Cs<sub>2</sub>HgBe<sub>2</sub>I<sub>6</sub> (space group P-1) was studied in r2SCAN+rVV10, where its principal EFG component V<sub>zz</sub> at the Cs site equals -2.79 ×10²¹ V/m², its η<sub>Q</sub>(Cs) equals 0.44, its magnitude of the Cs quadrupole coupling constant equals 0.232 MHz, its highest nuclear quadrupole resonance frequency of cesium equals 0.049 MHz, its principal EFG component V<sub>zz</sub> at the Be site equals -0.26 ×10²¹ V/m² and its η<sub>Q</sub>(Be) equals 0.80. Within r²SCAN, Ba2Au2In (space group Cmmm) is found to have an ω<sub>p</sub> of 3.99 eV, a √⟨v_F²⟩ of 5.53 ×10⁵ m/s, an interconnect figure of merit ρλ of 18.4 ×10⁻¹⁶ Ω m², a lowest Drude plasma frequency of 3.69 eV, an ω<sub>p</sub>,max of 4.39 eV and a ρ<sub>0λ</sub> along the best axis of 15.3 ×10⁻¹⁶ Ω m². Within r²SCAN, Ni12ZnGa3 (space group P4/mmm) is found to have an electron occupation of the 4p subshell per gallium atom of 2.5 and an occupied Ga 4p band centre relative to E<sub>F</sub> of -4.35 eV. Within r2SCAN+rVV10, La<sub>6</sub>BiSe<sub>3</sub>S<sub>2</sub> (space group C2/m) is found to have a ρ × λ (worst axis) of 27.2 ×10⁻¹⁶ Ω m².